Simulation summary

With r²SCAN, we obtain for tetragonal B$_{12}$LaSc [P4/mmm, No. 123] a bulk modulus B of 175 GPa.
With r²SCAN, we obtain for CeMgPd5P2 [P4/mmm] a magnetisation μ$_{0M}$ of 0.078 T and a spin polarisation at the Fermi level of 9 %.
With r²SCAN+rVV10, we obtain for monoclinic Cl$_{6}$CuU [C2/m, No. 12] an effective mass of holes within the layers of 1.5 m₀, a hole density-of-states effective mass of 3.6 m₀, a N$_{v}$ at 300 K of 1.7e+20 per cm³, an energy offset ΔE to the next same-spin valence band of 0.48 eV and an energy spacing ΔE between the α- and β-spin valence-band tops of 0.17 eV.
With r²SCAN+rVV10, we obtain for monoclinic CsMoRbS$_{2}$Se [C2/m, No. 12] a theoretical band-gap energy of 0.51 eV.
With r²SCAN+rVV10, we obtain for rhombohedral LaPSeSr [R3m, No. 160] an electron mass m* in the basal (ab) plane of 0.41 m₀ and a m$_{e}$* along c of 0.38 m₀.
Calculations on trigonal F$_{9}$Mn$_{2}$Rb$_{3}$Sr [P-3m1, No. 164] with r²SCAN+U yield a formation energy of -3.24 eV/atom.
With r²SCAN+rVV10, we obtain for Os-189 Moessbauer spectrometry of monoclinic Br$_{2}$Cl$_{8}$Os [C2/m, No. 12] a δ(Os) relative to the ¹⁸⁹Ir source of 0.12 mm/s.
Calculations on TlPuO [P4/nmm] with r²SCAN yield a volume per atom of 22.0 Å³ per atom.
With r²SCAN+U shifted to the HSE06 gap, we obtain for BaMnO2 [Pnma] a theoretical absorption threshold measured from the band-gap energy of 0.33 eV, a lowest photon energy with direct absorption coefficient α$_{dir}$ ≥ 10 μm⁻¹ of 3.39 eV, a direct absorption coefficient at 589 nm of 0.00 per μm and a theoretical maximum power conversion efficiency of a 0.5 μm thick solar cell from direct absorption of 6.1 %.
With r²SCAN, we obtain for CsLaTiS4 [P21/m] a r2SCAN band gap before spin-orbit correction of 2.56 eV.
Calculations on cubic Ba$_{2}$IrO$_{6}$Ta [Fm-3m, No. 225] with r²SCAN yield a ∂E$_{g}$/∂p of 24.0 meV/GPa, a theoretical volumetric deformation potential of the energy gap of -4.51 eV, a theoretical change in the smallest direct energy gap per unit volumetric strain of -4.52 eV and a bulk modulus of elasticity of 188 GPa.
With r²SCAN, we obtain for tetragonal CaSi$_{6}$Sr$_{9}$ [I4/m, No. 87] an imaginary dielectric function ε$_{2}$ (interband only) at 0.5 eV of 3.9, an imaginary dielectric function ε$_{2}$ (interband only) at 0.75 eV of 6.2, an imaginary dielectric function ε$_{2}$ (interband only) at 1 eV of 6.6, an imaginary dielectric function ε$_{2}$ (interband only) at 1.25 eV of 7.5, an imaginary dielectric function ε$_{2}$ (interband only) at 1.5 eV of 12 and an imaginary dielectric function ε$_{2}$ (interband only) at 2 eV of 14.